Simulation summary

Calculations on holes in InBF4 (Pnma) with HSE06 + SOC (remark: The holes are so heavy that they may hop rather than move in bands, which the calculation assumes) yield a Seebeck coefficient α for a doping density of 1e+18/cm³ at 900 K of 891 uV/K, a Seebeck coefficient α for a doping density of 1e+19/cm³ at 900 K of 692 uV/K, a Seebeck coefficient α for a doping density of 1e+20/cm³ at 900 K of 494 uV/K and a Seebeck coefficient α for a doping density of 1e+21/cm³ at 900 K of 294 uV/K. With r2SCAN + SOC, we obtain for holes in the valence band of SrLu₂O₄ (Pnma, orthorhombic) a Seebeck coefficient α for a doping density of 1e+18/cm³ at 900 K of 808 uV/K, a Seebeck coefficient α for a doping density of 1e+19/cm³ at 900 K of 610 uV/K, a Seebeck coefficient α for a doping density of 1e+20/cm³ at 900 K of 412 uV/K and a Seebeck coefficient α for a doping density of 1e+21/cm³ at 900 K of 220 uV/K. With HSE06 + SOC, we obtain for electron carriers in Ca₂Pt₃O₈ (R3̄m, rhombohedral) a Seebeck coefficient α for a doping density of 1e+18/cm³ at 900 K of -782 uV/K, a Seebeck coefficient α for a doping density of 1e+19/cm³ at 900 K of -583 uV/K, a Seebeck coefficient α for a doping density of 1e+20/cm³ at 900 K of -384 uV/K and a Seebeck coefficient α for a doping density of 1e+21/cm³ at 900 K of -184 uV/K. With r2SCAN + SOC, we obtain for holes in the valence band of Ag₂SiSe₃ (Cc, monoclinic) a Seebeck coefficient α for a doping density of 1e+18/cm³ at 900 K of 760 uV/K, a Seebeck coefficient α for a doping density of 1e+19/cm³ at 900 K of 563 uV/K, a Seebeck coefficient α for a doping density of 1e+20/cm³ at 900 K of 365 uV/K and a Seebeck coefficient α for a doping density of 1e+21/cm³ at 900 K of 165 uV/K.